DFT results

[DFT (r2SCAN)] ScNb4C4 (I4/m): Sc 3d PDOS at EF (states/eV/Sc atom) = 0.31, Nb 4d PDOS at EF (states/eV/Nb atom) = 0.29, C 2p PDOS at EF (states/eV/C atom) = 0.057
[DFT (r2SCAN)] Pd6In5Sn (Cmmm): Pd 4d PDOS at EF (states/eV/Pd atom) = 0.20, In 5s PDOS at EF (states/eV/In atom) = 0.11, In 5p PDOS at EF (states/eV/In atom) = 0.27, Sn 5s PDOS at EF (states/eV/Sn atom) = 0.13, Sn 5p PDOS at EF (states/eV/Sn atom) = 0.34
[DFT (r2SCAN)] MgRhIrGa (F-43m): Rh 4d PDOS at EF (states/eV/Rh atom) = 0.32, Ir 5d PDOS at EF (states/eV/Ir atom) = 0.34, Ga 4s PDOS at EF (states/eV/Ga atom) = 0.035, Ga 4p PDOS at EF (states/eV/Ga atom) = 0.17
[DFT (r2SCAN)] Cu3InS4 (Pmn21): Cu 3d PDOS at EF (states/eV/Cu atom) = 0.68, In 5s PDOS at EF (states/eV/In atom) = 0.011, In 5p PDOS at EF (states/eV/In atom) = 0.072, S 3p PDOS at EF (states/eV/S atom) = 0.63
[DFT (r2SCAN)] SrPd4Si4 (I4/m): Sr 4d PDOS at EF (states/eV/Sr atom) = 0.27, Pd 4d PDOS at EF (states/eV/Pd atom) = 0.055, Si 3p PDOS at EF (states/eV/Si atom) = 0.14
[r2SCAN+rVV10] La3NSe2 (C2/c): La 5d PDOS at EF (states/eV/La atom) = 0.63, La 4f PDOS at EF (states/eV/La atom) = 0.11, N 2p PDOS at EF (states/eV/N atom) = 0.060, Se 4p PDOS at EF (states/eV/Se atom) = 0.068
[DFT (r2SCAN)] Sr2Mg6Ag3 (P-62m): Sr 4d PDOS at EF (states/eV/Sr atom) = 0.87, Ag 4d PDOS at EF (states/eV/Ag atom) = 0.027
[DFT (r2SCAN)] Sc3Ir7B2 (Cmmm): Sc 3d PDOS at EF (states/eV/Sc atom) = 0.26, Ir 5d PDOS at EF (states/eV/Ir atom) = 0.56, B 2p PDOS at EF (states/eV/B atom) = 0.097
[DFT (r2SCAN)] Co5Pd (C2/m): Co 3d PDOS at EF (states/eV/Co atom) = 0.73, Pd 4d PDOS at EF (states/eV/Pd atom) = 0.42
[DFT (r2SCAN)] Mg6CoIn2 (P-62m): Co 3d PDOS at EF (states/eV/Co atom) = 0.86, In 5s PDOS at EF (states/eV/In atom) = 0.055, In 5p PDOS at EF (states/eV/In atom) = 0.61
[DFT (r2SCAN)] La5Cu2Ag (I4/mcm): La 5d PDOS at EF (states/eV/La atom) = 1.29, La 4f PDOS at EF (states/eV/La atom) = 0.13, Cu 3d PDOS at EF (states/eV/Cu atom) = 0.11, Ag 4d PDOS at EF (states/eV/Ag atom) = 0.066
[DFT (r2SCAN)] Zr4Pt (I4/mmm): Zr 4d PDOS at EF (states/eV/Zr atom) = 0.98, Pt 5d PDOS at EF (states/eV/Pt atom) = 0.19
[r2SCAN+rVV10] La6SbP2Se3 (C2/m): La 5d PDOS at EF (states/eV/La atom) = 0.58, La 4f PDOS at EF (states/eV/La atom) = 0.095, Sb 5s PDOS at EF (states/eV/Sb atom) = 0.002, Sb 5p PDOS at EF (states/eV/Sb atom) = 0.10, P 3p PDOS at EF (states/eV/P atom) = 0.050, Se 4p PDOS at EF (states/eV/Se atom) = 0.058
[r2SCAN+U] Sr4NiSb3O12 (Im-3m): Sr 4d PDOS at EF (states/eV/Sr atom) = 0.003, Ni 3d PDOS at EF (states/eV/Ni atom) = 0.43, Sb 5s PDOS at EF (states/eV/Sb atom) = 0.25, Sb 5p PDOS at EF (states/eV/Sb atom) = 0.029, O 2p PDOS at EF (states/eV/O atom) = 0.052
[DFT (r2SCAN)] Ag2Au9In (P4/mmm): Ag 4d PDOS at EF (states/eV/Ag atom) = 0.038, Au 5d PDOS at EF (states/eV/Au atom) = 0.092, In 5s PDOS at EF (states/eV/In atom) = 0.15, In 5p PDOS at EF (states/eV/In atom) = 0.42
[DFT (r2SCAN)] Mg2Pd6BP (P-1): Pd 4d PDOS at EF (states/eV/Pd atom) = 0.23, B 2p PDOS at EF (states/eV/B atom) = 0.36, P 3p PDOS at EF (states/eV/P atom) = 0.62
[DFT (r2SCAN)] ScHf2TiP4 (P2/m): Sc 3d PDOS at EF (states/eV/Sc atom) = 0.31, Hf 5d PDOS at EF (states/eV/Hf atom) = 0.43, Ti 3d PDOS at EF (states/eV/Ti atom) = 1.16, P 3p PDOS at EF (states/eV/P atom) = 0.093
[DFT (r2SCAN)] Gd3NiPdAgIn3 (P-6): Gd 5d PDOS at EF (states/eV/Gd atom) = 0.85, Gd 4f PDOS at EF (states/eV/Gd atom) = 0.063, Ni 3d PDOS at EF (states/eV/Ni atom) = 0.64, Pd 4d PDOS at EF (states/eV/Pd atom) = 0.14, Ag 4d PDOS at EF (states/eV/Ag atom) = 0.053, In 5s PDOS at EF (states/eV/In atom) = 0.027
[r2SCAN+rVV10] Ba3Te (R-3m): Ba 5d PDOS at EF (states/eV/Ba atom) = 0.99, Te 5s PDOS at EF (states/eV/Te atom) = 0.013, Te 5p PDOS at EF (states/eV/Te atom) = 0.062
[DFT (r2SCAN)] Y2Au2Zn (P4/mbm): Y 4d PDOS at EF (states/eV/Y atom) = 1.17, Au 5d PDOS at EF (states/eV/Au atom) = 0.064, Zn 3d PDOS at EF (states/eV/Zn atom) = 0.006
[DFT (r2SCAN)] Zr6RuSn2 (P-62m): Zr 4d PDOS at EF (states/eV/Zr atom) = 1.25, Ru 4d PDOS at EF (states/eV/Ru atom) = 0.72, Sn 5s PDOS at EF (states/eV/Sn atom) = 0.012, Sn 5p PDOS at EF (states/eV/Sn atom) = 0.24
[DFT (r2SCAN)] Sc3PtSi3 (Pnma): Sc 3d PDOS at EF (states/eV/Sc atom) = 0.86, Pt 5d PDOS at EF (states/eV/Pt atom) = 0.25, Si 3p PDOS at EF (states/eV/Si atom) = 0.18
[DFT (r2SCAN)] Mg4GaBi2 (P1): Ga 4s PDOS at EF (states/eV/Ga atom) = 0.014, Ga 4p PDOS at EF (states/eV/Ga atom) = 0.32, Bi 6s PDOS at EF (states/eV/Bi atom) = 0.009, Bi 6p PDOS at EF (states/eV/Bi atom) = 0.26
[DFT (r2SCAN)] SmPtSn (P-62m): Sm 5d PDOS at EF (states/eV/Sm atom) = 0.37, Pt 5d PDOS at EF (states/eV/Pt atom) = 0.14, Sn 5s PDOS at EF (states/eV/Sn atom) = 0.028, Sn 5p PDOS at EF (states/eV/Sn atom) = 0.16
[r2SCAN+rVV10] CsReCl6 (R-3): Re 5d PDOS at EF (states/eV/Re atom) = 1.89, Cl 3p PDOS at EF (states/eV/Cl atom) = 0.31
[DFT (r2SCAN)] Y3Pd2In (P4/mmm): Y 4d PDOS at EF (states/eV/Y atom) = 0.67, Pd 4d PDOS at EF (states/eV/Pd atom) = 0.18, In 5s PDOS at EF (states/eV/In atom) = 0.023, In 5p PDOS at EF (states/eV/In atom) = 0.34
[DFT (r2SCAN)] Sc4RhZn2Ga (R-3m): Sc 3d PDOS at EF (states/eV/Sc atom) = 0.74, Rh 4d PDOS at EF (states/eV/Rh atom) = 0.24, Zn 3d PDOS at EF (states/eV/Zn atom) = 0.016, Ga 4s PDOS at EF (states/eV/Ga atom) = 0.010, Ga 4p PDOS at EF (states/eV/Ga atom) = 0.28
[DFT (r2SCAN)] BaSrPdSi3 (Fmmm): Ba 5d PDOS at EF (states/eV/Ba atom) = 0.44, Sr 4d PDOS at EF (states/eV/Sr atom) = 0.31, Pd 4d PDOS at EF (states/eV/Pd atom) = 0.25, Si 3p PDOS at EF (states/eV/Si atom) = 0.43
[DFT (r2SCAN)] MnNi5 (Cm): Mn 3d PDOS at EF (states/eV/Mn atom) = 0.22, Ni 3d PDOS at EF (states/eV/Ni atom) = 0.98
[r2SCAN+rVV10] LaInSnBi (Pmmm): La 5d PDOS at EF (states/eV/La atom) = 0.40, La 4f PDOS at EF (states/eV/La atom) = 0.16, In 5s PDOS at EF (states/eV/In atom) = 0.086, In 5p PDOS at EF (states/eV/In atom) = 0.24, Sn 5s PDOS at EF (states/eV/Sn atom) = 0.049, Sn 5p PDOS at EF (states/eV/Sn atom) = 0.47
[r2SCAN+rVV10] Sr3Sb2O (Cmcm): Sr 4d PDOS at EF (states/eV/Sr atom) = 0.051, Sb 5s PDOS at EF (states/eV/Sb atom) = 0.016, Sb 5p PDOS at EF (states/eV/Sb atom) = 0.35, O 2p PDOS at EF (states/eV/O atom) = 0.006
[DFT (r2SCAN)] Sc2Mg5Al (Amm2): Sc 3d PDOS at EF (states/eV/Sc atom) = 1.41, Al 3p PDOS at EF (states/eV/Al atom) = 0.29